* arsenic sulfoiodide (No. 62): PBE+D3(BJ) V/N 26.4 A^3/atom
* ordered In0.5Al0.5Sb (No. 156): SCAN V/N 31.6 A^3/atom
* ordered Sn0.25Ge0.75Te0.5Se0.5 (No. 8), 4/4 superlattice: PET-OMat-S (machine-learned potential) V/N 27.4 A^3/atom
* Hg2MgZnSe2Te2 (Pmm2), 2 + 2 superlattice: PET-OMAD-S (machine-learned potential) V/N 29.4 A^3/atom
* Mn2CoNiSi2 (No. 164), 2/2 superlattice: PET-OMat-S (machine-learned potential) V/N 11.4 A^3/atom
* HfVSiGe (No. 25): MACE-MPA-0 (machine-learned potential) (remark: doubtful: it relaxed to a cell whose proportions differ from the given one's by over 8%) V/N 16.5 A^3/atom
* TaWCN (P3m1), 4 + 4 superlattice: LDA V/N 12.5 A^3/atom
* Mg3Zn3S4Se2 (R3), 2 + 2 superlattice: PET-MAD-S 1.6 (machine-learned potential) V/N 22.2 A^3/atom
* In2Al2P2BiSb (Pm), 3 + 3 superlattice: MACE-MPA-0 (machine-learned potential) V/N 28.0 A^3/atom
* In2NSb (No. 115): MACE-MPA-0 (machine-learned potential) (remark: doubtful: it relaxed to a cell whose proportions differ from the given one's by over 8%) V/N 24.2 A^3/atom
* LiSc (No. 129), 4/4 superlattice: r2SCAN V/N 23.0 A^3/atom
* Ba2Sb (I4/mmm): PET-OMAD-S (machine-learned potential) V/N 41.2 A^3/atom
* KNaH2O2 (Pm): PBEsol V/N 13.2 A^3/atom
* FeCoPt3PdNi2 (No. 25), 2/2 superlattice: EAM (force field) V/N 12.8 A^3/atom
* ordered TiMo0.5W0.5SeS (No. 156), 2/2 superlattice: PET-OMAD-S (machine-learned potential) V/N 15.0 A^3/atom
* LaPt2GeSi (No. 129): PBE V/N 19.1 A^3/atom